First-principles data

r2SCAN with HSE06 band edges predicts that NiAl on diamond(111) (remark: this method failed its lab check) has a Φ_Bn of 4.22 eV and a Φ_Bp of 1.07 eV.

r2SCAN+rVV10 with HSE06 band edges gives ScB2 (0001) (P6/mmm) on 6H SiC (0001)B (remark: this method failed a lab check: a barrier's change between two metals on one substrate) a Φ_Bn of 0.64 eV and a Φ_Bp of 2.27 eV.

r2SCAN+rVV10 with HSE06 band edges predicts that ScB2 (10-11) (P6/mmm) on RbDyO2 (0001) (R-3m) (remark: this method failed a lab check: a barrier's change between two metals on one substrate; 4f levels left out) has a Φ_Bn of 4.31 eV and a Φ_Bp of 0.72 eV.

r2SCAN with HSE06 band edges predicts that TaPd2 on InGaAs2(110) (remark: this method failed its lab check) has a Φ_Bn of -0.09 eV and a Φ_Bp of 0.61 eV.

r2SCAN with HSE06 band edges gives YCu5 on InAlAs2(001) (remark: this method failed its lab check) a Φ_Bn of 0.29 eV and a Φ_Bp of 1.07 eV.

r2SCAN with HSE06 band edges predicts that the TiSi2/InGaAs2 (001) interface (remark: this method failed a lab check: a barrier's change between two contacts on one III–V crystal; this method failed a lab check: a barrier's change between two nitrides or other such compounds on Si or Ge) has a Φ_Bn of -0.07 eV and a Φ_Bp of 0.59 eV.

r2SCAN with HSE06 band edges gives the NbO/CdZnTe2 (001) interface (remark: this method failed its lab check) a Φ_Bn of 0.97 eV and a Φ_Bp of 0.51 eV.

r2SCAN with hybrid band edges predicts that the amorphous Ti0.7Nb0.3O1.84N0.2/GaN heterojunction (remark: a learned potential made the glass; this method failed a lab check: barrier for electrons) has a conduction band offset (barrier for electrons) of 0.536 eV.

r2SCAN+rVV10 with HSE06 band edges predicts that HfO2 (−111) (baddeleyite type) with a W (110) overlayer has a Φ_Bn of 1.85 eV.

r2SCAN with hybrid band edges predicts that the amorphous Si0.7Mg0.3O1.7/4H-SiC heterojunction (remark: a learned potential made the glass; this method failed a lab check: barrier for electrons) has a conduction band offset (barrier for electrons) of 2.316 eV.

r2SCAN+rVV10 with HSE06 band edges gives the VS2/monolayer SnS2 contact (remark: this method failed a lab check: a barrier's change between two contacts, against spectra) a Φ_Bn of 0.623 eV and a Φ_Bp of 1.841 eV.

r2SCAN+rVV10 with HSE06 band edges gives AlB2 (0001) (P6/mmm) on YF3 (010) (Pnma) (remark: this method failed a lab check: a barrier's change between two metals on one substrate) a Φ_Bn of 5.50 eV and a Φ_Bp of 4.81 eV.

r2SCAN+rVV10 with HSE06 band edges gives rutile-structured SnO2 (101) with a Ni (001) overlayer a Φ_Bn of -0.06 eV.

r2SCAN+rVV10 with HSE06 band edges gives I4/mcm Ta2Ni(110) on P41212 TeO2(101) (remark: this method failed a lab check: a barrier's change between two metals on one substrate) a Φ_Bn of 0.80 eV and a Φ_Bp of 3.32 eV.

r2SCAN with HSE06 band edges predicts that the MgCu2/Ge (110) interface (remark: this method failed its lab check) has a Φ_Bn of 0.51 eV and a Φ_Bp of 0.14 eV.

r2SCAN with HSE06 band edges predicts that Pd2Si on AlP(110) (remark: this method failed a lab check: a barrier's change between two contacts on one III–V crystal; this method failed a lab check: a barrier's change between two nitrides or other such compounds on Si or Ge) has a Φ_Bn of 0.89 eV and a Φ_Bp of 1.36 eV.

r2SCAN with HSE06 band edges gives VPt on Cd2SeTe(110) (remark: this method failed its lab check) a Φ_Bn of -0.29 eV and a Φ_Bp of 1.39 eV.

r2SCAN+rVV10 with HSE06 band edges gives P42/mnm CrO2(100) on P21/c ZrO2(110) (remark: this method failed a lab check: a barrier's change between two metals on one substrate) a Φ_Bn of 3.63 eV and a Φ_Bp of 1.57 eV.

r2SCAN with HSE06 band edges gives the Yb/InGaAs2 (001) interface (remark: this method failed a lab check: a barrier's change between two contacts on one III–V crystal; this method failed a lab check: a barrier's change between two nitrides or other such compounds on Si or Ge) a Φ_Bn of -0.60 eV and a Φ_Bp of 1.12 eV.

r2SCAN+rVV10 with HSE06 band edges predicts that monolayer MoS2 on NiTe2 (remark: this method failed a lab check: a barrier's change between two contacts, against spectra) has a Φ_Bn of 0.541 eV and a Φ_Bp of 1.537 eV.

r2SCAN with HSE06 band edges predicts that the Ti2Cu3/InAlAs2 (110) interface (remark: this method failed its lab check) has a Φ_Bn of 0.16 eV and a Φ_Bp of 1.20 eV.

r2SCAN+rVV10 with HSE06 band edges gives CuS2 (100) (Pa-3) on BaHBr (001) (P4/nmm) (remark: this method failed a lab check: a barrier's change between two metals on one substrate) a Φ_Bn of 3.16 eV and a Φ_Bp of 0.92 eV.

r2SCAN+rVV10 with HSE06 band edges gives I4/mcm Ta2B(211) on Cmce P(010) (remark: this method failed a lab check: a barrier's change between two metals on one substrate) a Φ_Bn of 0.36 eV and a Φ_Bp of 0.04 eV.

r2SCAN+rVV10 with HSE06 band edges predicts that Ho (0001) (P63/mmc) on YScO3 (110) (Pnma) (remark: this method failed a lab check: a barrier's change between two metals on one substrate; 4f levels left out) has a Φ_Bn of 1.60 eV and a Φ_Bp of 4.71 eV.

r2SCAN+rVV10 with HSE06 band edges predicts that β-NaFeO2-structured LiGaO2 (010) with a Co (0001) overlayer has a Φ_Bn of 1.48 eV.

r2SCAN+rVV10 with HSE06 band edges gives HfSi2 (010) (Cmcm) on BaTiO3 (100) (P4mm) (remark: this method failed a lab check: a barrier's change between two metals on one substrate) a Φ_Bn of 0.19 eV and a Φ_Bp of 3.09 eV.

r2SCAN+rVV10 with HSE06 band edges gives Al2O3 (100) (β-gallia type) with a Cu (111) overlayer a Φ_Bn of 2.88 eV. Experimentally, Cu on Al2O3 (amorphous) has a Schottky barrier for electrons of 3.6 eV (ALD film on (100) Si, not crystallized, internal photoemission).

r2SCAN with HSE06 band edges predicts that the YCu5/AlN (000-1) interface (remark: this method failed its lab check) has a Φ_Bn of 2.40 eV and a Φ_Bp of 3.21 eV.

r2SCAN+rVV10 with HSE06 band edges predicts that Sc5Ge3 (0001) (P63/mcm) on Te2O5 (100) (P21) (remark: this method failed a lab check: a barrier's change between two metals on one substrate) has a Φ_Bn of 0.03 eV and a Φ_Bp of 3.31 eV.

r2SCAN+rVV10 with HSE06 band edges predicts that As (0001) (R-3m) on Si2N2O (010) (Cmc21) (remark: this method failed a lab check: a barrier's change between two metals on one substrate) has a Φ_Bn of 4.39 eV and a Φ_Bp of 2.27 eV.

r2SCAN with HSE06 band edges predicts that the Hf3Si2/AlGaAs2 (110) interface (remark: this method failed a lab check: a barrier's change between two contacts on one III–V crystal; this method failed a lab check: a barrier's change between two nitrides or other such compounds on Si or Ge) has a Φ_Bn of 0.84 eV and a Φ_Bp of 0.90 eV.

r2SCAN with hybrid band edges gives amorphous Ga2Ti2O7 on monolayer MoSe2 (remark: a learned potential made the glass; this method failed its lab check) a conduction band offset (barrier for electrons) of 0.623 eV and a valence band offset (barrier for holes) of 2.94 eV.